{"compound": "MgW4Ir5", "space_group": "P4/mmm", "method": "DFT (PBEsol)", "lowest ω_opt(Γ) (< 0 if imaginary) [1/cm]": 48.79}
{"compound": "tetragonal NbHfAlO6", "space_group": "P42nm", "system": "neutral Nb vacancy, 36-atom supercell", "method": "r2SCAN+rVV10", "net spin magnetic moment per cell [μB]": 5, "maximum spin magnetic moment on a single atom [μB]": 1.069}
{"compound": "tetragonal RhVTa2", "space_group": "P42/mmc", "system": "W dopant on a Ta site, 1 out of 16", "method": "SG4", "near-Fermi-level density of states (DOS, window half-width ≈ 0.4 eV) [states/eV per atom]": 0.921}
{"compound": "monoclinic Be2MgTe3(010)", "space_group": "Cc", "system": "thickness t = 12.6 Å", "method": "r2SCAN meta-GGA", "electron affinity [eV]": 3.02}
{"compound": "monoclinic Hg3Au2Y2", "space_group": "C2/m", "method": "PET-MAD-S 1.6 (machine-learned potential)", "GH [GPa]": 17.21, "E_Hill [GPa]": 47.74, "frequency of the highest optical mode at Γ in the computed cell [1/cm]": 143.3, "Hill-averaged Poisson ratio": 0.387, "longitudinal wave speed cL in a polycrystal [km s⁻¹]": 2.768, "polycrystalline transverse sound velocity [km s⁻¹]": 1.188}
{"compound": "TaSnPtS6", "space_group": "Cm", "system": "sheet, 1 layer", "method": "HSEsol", "calculated Eg [eV]": 0.00}
{"compound": "orthorhombic Zn3AuSr4", "space_group": "Pmm2", "system": "neutral interstitial Xe, 32-atom supercell, referenced to the pure elements", "method": "r2SCAN meta-GGA", "E_form [eV]": 2.99}
{"compound": "trigonal Ti3ZrC2Se2", "space_group": "P3m1", "system": "neutral Ti vacancy (site 2 of 3), 32-atom supercell", "method": "HSE06 hybrid DFT", "calculated gap between the highest occupied and lowest unoccupied levels [eV]": 0.000}
{"compound": "La2PdRh", "space_group": "Pm", "method": "optB88-vdW", "near-Fermi-level density of states (DOS, window half-width ≈ 0.4 eV) [states/eV per atom]": 0.611}
{"compound": "orthorhombic BiSnAu2(100)", "space_group": "Pmmn", "system": "thickness t = 6.6 Å", "method": "HSE06 hybrid DFT", "calculated Eg [eV]": 0.00}
{"compound": "hexagonal ZnPtBa", "space_group": "P63/mmc", "system": "Rb dopant on a Ba site, 1 out of 8", "method": "r2SCAN meta-GGA", "remark": "doubtful", "near-Fermi-level density of states (DOS, window half-width ≈ 0.4 eV) [states/eV per atom]": 0.322}
{"compound": "tetragonal CrTa2", "space_group": "I4/mmm", "method": "MACE-MPA-0 (machine-learned potential)", "mean atomic volume [Å³/atom]": 16.0}